Formula  Space group  System  Theory  Remark  Result
Si(100)-(2×1) slab with one H per dimer atom, after 2.5 HF molecules per nm² are adsorbed  -  removal of one surface atom as SiF3(g), cell area 1.18 nm²  r2SCAN+rVV10  not checked against measurements; a rebuilt layer, which a real surface needn't reach; an upper bound  minimum removal energy over the sites sampled, any ligands coming from the surface 3.27 eV
gaseous GaMe2(CF3)  -  name: dimethyl(trifluoromethyl)gallium  binary-encounter-Bethe (BEB) theory on G0W0 levels//ωB97X-D3(BJ)  not checked against measurements  energy of the electron-impact ionisation cross-section maximum 92 eV
Ru at the Σ9 (114)[1-10] symmetric tilt grain boundary in bcc W  -  substitutional solute on the W site, 2.35 atoms nm⁻²  r2SCAN  -  shortest Ru-W contact 2.51 angstrom; Bader charge of the Ru solute -1.03 e; expansion normal to the boundary relative to the clean boundary -0.09 angstrom
the reaction CoCp(CO)2* → CoCp(CO)* + CO* on Co/Si-terminated CoSi(100) precovered with 14.1 Si per nm²  -  1.56 nm² cell  RPBE//rev-vdW-DF2  the surface itself rearranges; only an estimate, as no saddle converged  transition-state energy relative to the gas-phase reactant 0.56 eV; ETS(covered) − ETS(clean), both relative to the gas phase 0.82 eV
Br-terminated Ge(100)-(2×1) (one Br per dimer atom)  -  etch step (*Ge)GeBr3 + Cl2(g) → *GeCl + GeBr3Cl(g) (Cl2 breaking the last Ge-Ge back bond; once the site has reacted with 2 Br2), in-plane cell area of 1.28 nm²  HSE06-D3(BJ)//r2SCAN+rVV10  includes the strain of a crowded layer; its k-points omit Γ, so the gap may be too wide; may include the relief of strain in an etched pit  calculated post-step slab gap (thin slab, incl. surface states, free of gaseous products) 1.74 eV; top of the slab's occupied states relative to vacuum at the end of the step, with any evolved gas removed -6.38 eV; E_LUMO − E_vac of the slab (after the step, any gaseous product desorbed) -4.64 eV
fluorinated (-111) surface of monoclinic HfO2 with 18.3 F atoms per nm²  -  ligand transfer F* + Htfac → tfac* + HF (tfac = trifluoroacetylacetonate), which hands tfac to a top Hf atom (originally bonded to 5 F and 3 O), cell area 1.31 nm²  r2SCAN+rVV10  the starting site has a lower form; the surface is metastable, as it has a lower form  zero-point energy correction to the activation barrier, relative to the adsorbed state -0.09 eV; ZPE correction to ETS (referenced to separated reactants) -0.03 eV; zero-point energy correction to the pre-reaction adsorption energy 0.06 eV; zero-point correction to ΔEr, non-interacting reactants to non-interacting products -0.07 eV
tetragonal TaAl3 (tantalum trialuminide)  I4/mmm  D0₂₂ structure, (001)[010] shear at a constant hydrostatic pressure of 4 GPa, other stresses relaxed, stress and strain measured from the pressurized state  PBEsol  -  true shear stress τ at γ = 1.4% 1.68 GPa; true shear stress τ at γ = 3.5% 4.17 GPa; true shear stress τ at γ = 7% 8.10 GPa; true shear stress τ at γ = 10.5% 11.6 GPa; true shear stress τ at γ = 14% 14.6 GPa; true shear stress τ at γ = 17.5% 16.8 GPa
wurtzite AlN  P63mc  Ti on Al's site next to Y on Al's site, charge 0, spin 1/2, about Cs symmetry, nucleus: N with 2 Al at 1.84 Å, 1 Ti at 2.01 Å and 1 Y at 2.16 Å, 2.01 Å from the atom with the most spin  DD-PBE0 on HSE06 geometries  -  isotropic part of the nitrogen-14 hyperfine tensor -2.86 MHz; axial part b of the ¹⁴N hyperfine interaction (A∥ = a_iso + 2b) 1.77 MHz; ¹⁴N nuclear quadrupole coupling constant -1.34 MHz; net spin within the atom's Voronoi cell 0.038 electrons
Sc substituting for one Si atom at a depth of 2.1 Å in Sc-terminated ScSi(010)  -  lattice parameters c < a < b, Sc relaxed off-site  rev-vdW-DF2  this method missed its lab check on pure metals; a host atom moved far off its site; reference state: run without spin, though it may be magnetic  solute segregation energy (zero at the corresponding site 5.4 Å deep, negative where this site is more stable) -0.21 eV
elementary step HCOOH* → CHOH* + O* on the Ru(10-15) surface precovered by 2.4 Me-amd nm⁻²  -  1.69 nm² cell, Me-amd: N,N'-dimethylacetamidinate  harmonic transition-state theory on RPBE//rev-vdW-DF2  the reactant is unbound in this method, so this means little  log₁₀ of the forward rate constant kf (s⁻¹) at 200 °C -1.9; log₁₀ of the forward rate constant kf (s⁻¹) at 300 °C 0.5; log₁₀ of the forward rate constant kf (s⁻¹) at 400 °C 2.3
H2O2* → 2 OH* on Cl-precovered Rh(111) (6.0 Cl/nm²)  -  A = 1.01 nm²  harmonic transition-state theory on rev-vdW-DF2  this method missed its lab check on clean surfaces' barriers; an adsorbed state may be short-lived; the saddle has no imaginary mode on a rigid slab; the saddle is mainly another motion than the bond's breaking  log₁₀ of the forward rate constant kf (s⁻¹) at 200 °C 10.4; log₁₀ of the forward rate constant kf (s⁻¹) at 300 °C 10.5; log₁₀ of the forward rate constant kf (s⁻¹) at 400 °C 10.6
Ir in place of one Co atom 0.2 Å below the Al/Co-terminated CoAl(110) surface  -  -  rev-vdW-DF2  this method missed its lab check on pure metals  formation energy of substitutional Ir on the Co site, referenced to solid Ir and ferromagnetic solid Co -0.92 eV; solute segregation energy (zero at the corresponding site 4.1 Å deep, negative where this site is more stable) -0.35 eV
oxidation of the Si-Si bond of Si(OH)-Si by ClO⁻ in water, at a corner of a ten-atom silicon cage capped with H as on a (111) face (cluster model)  -  3 additional explicit waters, etchant concentration 1 mol L⁻¹, via a stepwise oxidation mechanism, not the lowest route located  PBE0-D3(BJ)/SMD//B3LYP-D4  this method missed its lab check; only the oxidant's O transfer was searched, and its Cl transfer may be much faster  ΔG‡ at 25 °C (maximum rise in G from the reactants or any prior minimum) 45.9 kJ/mol
one Ag adatom at the A step of Ir(111), the step with a square microfacet  -  -  transition-state theory on PBEsol with r2SCAN+rVV10's prefactor  the same calculation in r2SCAN+rVV10 missed its lab check on barriers; only a scale, as the barrier is under 3 kT  terrace diffusion hop rate per path at 250 °C 9.6e+10 s⁻¹; terrace diffusion hop rate per path at 400 °C 1.7e+11 s⁻¹
amorphous Al2O3 with 7.2 OH groups/nm²  -  C atom (bonded to H, O and 2 C; one of 4 alike) of intact adsorbed Hf(OiPr)4, areal coverage of 0.45 per square nanometer  HSE06 ΔSCF on r2SCAN+rVV10 geometries  not checked against measurements; one small patch, and a learned potential made the glass; the surface is metastable, as it has a lower form  core-level C 1s binding-energy shift (relative to C bonded to H, O and 2 C in gaseous Hf(OiPr)4) -0.81 eV
amorphous Ga2O3  -  O atom (bonded to 3 Ga; 2.70 Å from the defect) at an O vacancy holding one H (charge +1; as H on metal; the missing O was bonded to 3 Ga; nearest metals Ga at 1.8 Å, Ga at 2.2 Å, Ga at 2.3 Å, Ga at 3.1 Å and Ga at 3.6 Å)  r2SCAN  not checked against measurements; a learned potential made the glass; without the cell's charged background, about 0.2 eV higher per unit of positive charge; with the core hole its sign may differ  initial-state contribution to the O 1s binding energy shift from the average over O atoms in the defect-free film -0.27 eV; defect-induced initial-state shift in the O 1s binding energy of the same atom -0.13 eV
cubic Co (cobalt)  Fm-3m  pure shear stress on the (111) plane in the [11-2] direction  PBEsol  not checked against measurements; in PBEsol an instability sets in before the peak  engineering shear strain at peak shear stress 15.7 %
SiC  P63mc  Si on C's site at the threading edge (a-type) dislocation, 4H polytype, Burgers vector 1/3⟨11-20⟩, line along [0001], glide plane (1-100), lowest core structure found, one defect per 10.1 Å of line  r2SCAN  -  nearest-neighbor distance of Si at the dislocation core, charge state 0 2.04 angstrom; Löwdin atomic charge of Si at the dislocation core (defect charge state 0) 0.03 e; distance of the lowest-energy site from the dislocation core centre, charge state 0 0.5 angstrom; excess Voronoi volume of its most stable site in the clean dislocation core, for charge state 0 35.0 %
amorphous Si3N4 at surface coverages of 4.3 nm⁻² for NH2 and 4.3 nm⁻² for NH  -  band of the symmetric N-H stretch of weakly hydrogen-bonded NH2 bonded to Si (mixed with the symmetric N-H stretch of weakly hydrogen-bonded NH2 bonded to Hf and Si; one mode per cell) at the reacting site after the step N-H* + HfCl4 → N-HfCl3* + HCl, simulation cell of 1.2 nm²  r2SCAN+rVV10  such values missed their lab check in r2SCAN+rVV10; one small patch, and a learned potential made the glass; the product may have lower forms  harmonic normal-mode frequency 3445 1/cm; ω_harm (D in place of H) 2493 1/cm
a-La2Si2O7  -  reaction Si-O + HBr → Si-Br + H-O of one molecule with one Si-O bond, average of 2 typical bonds  r2SCAN+rVV10  this method missed its lab check on reaction energies; a learned potential made the glass; the search is unsure in glasses with a metal; many such bonds gave no path  E(product) − E(empty glass) − E(free molecule) 0.90 eV
Ru(EtCp)2 adsorbed on hydroxylated wurtzite ZnO(0001), with 5.6 bridging OH per nm²  -  associative (non-dissociative) adsorption at 0.92 nm⁻²  r2SCAN+rVV10  the slab has an unscreened polarization field  surface preparation energy (distortion to the adsorption geometry) 0.05 eV; E_def(adsorbate) 0.09 eV; E_int between the deformed adsorbate and surface -1.27 eV; nonlocal dispersion contribution to the adsorption energy -0.76 eV
cleavage of the gallium-nitrogen (Ga-N) bond of the GaN model cluster GaF2(H2O)-NHGa(OH)2(H2O) by H2O2 in water, the O-O bond of H2O2 remaining whole  -  with 3 extra explicit water molecules and 1 M etchant, route where the new group first attaches to the metal  r2SCAN-D4/SMD//B3LYP-D4  this method missed its lab check; the change with temperature is unreliable; the metal has fewer neighbors than in many solids, so may react far more easily than its film; the metal may hold too few waters; ωB97M-V's barriers on metals are below measured ones; forms with a further bridge, which can be much lower, were left out  log10 of the pseudo-first-order Eyring rate constant per bond in s⁻¹ at 80 °C and 1 mol/L etchant 1.8
MgZn7Se8  F-43m  K on Mg's site, an ordered alloy  DD-RSH-CAM  a charge may not be stable; this method missed its lab check  most positive stable charge state 3 e
amorphous oxide with a metal composition of In:Ga:Zn = 4:1:1  -  O atom (bonded to 2 In, 1 Ga and 1 Zn; 3.78 Å from the defect) at an O vacancy (charge 0; the missing O was bonded to 3 In; nearest metals In at 1.5 Å, In at 2.3 Å, In at 2.8 Å, In at 3.8 Å and In at 3.9 Å)  HSE06 on r2SCAN geometries  such values missed their lab check; a learned potential made the glass; includes a lasting rearrangement of the glass  ¹⁷O quadrupole coupling constant (C_Q) -3.14 MHz
α-quartz silica  -  carbon–zirconium complex (C(Si)–Zr(Si)), ground-state structure at each charge state q  DD-r2SCAN  not checked against measurements  V_rel (q = +1, EF = VBM) 16.0 Å³; charge-state +1 relaxation volume, Fermi level pinned to the conduction band edge 36.7 Å³
cubic Y2O3  Ia-3  Ni on Y's site, charge 0, spin 1/2, on the Y site with 6 O at a mean 2.28 Å, about Ci symmetry, nucleus: Ni with 4 O at 2.00 Å, part of the defect and with the most spin  PBEsol on HSE06 geometries  -  net spin within the atom's Voronoi cell 0.784 electrons
bixbyite In2O3  Ia-3  Se on O's site, net spin 0 μB at charge +2 and 1 μB at charge +1  r2SCAN  one charge is never the lowest (negative U); from an extrapolated curve; such barriers missed their lab check, and real ones can be far lower  classical e⁻ capture barrier (CCD curve crossing, q_initial = +2) 0.17 eV; non-radiative electron-capture barrier by Marcus theory, starting from charge state +2 0.13 eV
wurtzite GaN  P63mc  Ca on Ga's site next to P on N's site, charge 0, C3v symmetry, local vibrational mode: the highest of 2, 2-fold degenerate, in a phonon gap  HSE06 at r2SCAN's lattice  its lab check passed, but had no case like this  mode frequency (harmonic) 461 1/cm
Si0.5Ge0.5(100), with OH on each dimer's Si and H on its Ge, on alternate sides of the row  -  N atom (in C8H26N4Sn; bonded to 2 C and Sn; accepting an H bond from O) of reacted Sn(NMe2)4 (turned into C8H26N4Sn (with H2 from the slab, on Ge)), coverage 0.82 per nm²  PBEsol ΔSCF on r2SCAN+rVV10 geometries  not checked against measurements; one random arrangement of the alloy; other products may be lower  XPS chemical shift of N 1s relative to nitrogen bonded to 2 C and Sn in gaseous tetrakis(dimethylamino)tin -0.50 eV
amorphous InGaZnO4 of low density (5.53 g/cm³)  -  O atom (of a hydroxyl; neighbours Zn at 1.97 Å (which has 4 O), Ga at 2.21 Å (5 O), In at 2.25 Å (6 O); H at 0.968 Å; 0.97 Å from the defect) at interstitial H (charge +1; as a hydroxyl; nearest metals Zn at 2.5 Å, Ga at 2.7 Å, In at 2.8 Å, Zn at 2.9 Å and Zn at 3.0 Å), 1 eV broadening, energy scale calibrated to ZnO's measured peak  LAK with a full core hole on r2SCAN geometries  not checked against measurements; a learned potential made the glass  σ_peak (O K-edge absorption, 1st of 3 peaks) 1.32 Mb; O K-edge absorption cross section at the 2nd of 3 peaks 0.69 Mb; O K-edge XANES peak cross-section (peak 3 of 3) 0.66 Mb
amorphous oxide of Ga and Zn in the atomic ratio 2:1  -  O atom (bonded to 1 Ga and 3 Zn at 1.83 to 2.04 Å), no defects, quench #6  LAK on r2SCAN geometries  such values missed their lab check; a learned potential made the glass  ¹⁷O quadrupole coupling constant (C_Q) -2.53 MHz
CH3CH2OH adsorbed on Mo(110) precovered with 1.7 PhEt per nm²  -  1.75 nm² cell, PhEt: ethylbenzene  r2SCAN+rVV10//rev-vdW-DF2  the same calculation in rev-vdW-DF2 missed its lab check on clean surfaces; the search may have missed a lower arrangement of the layer  adsorption energy, with more negative values meaning stronger binding -0.81 eV